Computed values

Q: What does G0W0+BSE give for β-cristobalite-type germanium oxide (I-42d, no. 122) (biaxially strained by +3% in the (001) plane, cell otherwise fixed)?
A: The EB of the lowest-lying direct exciton is 1.167 eV, the lowest bright exciton energy is 5.813 eV and the n at 589 nm including e–h interaction is 1.645.
Measurements on unstrained GeO2 (amorphous) find a refractive index of 1.6 (glass).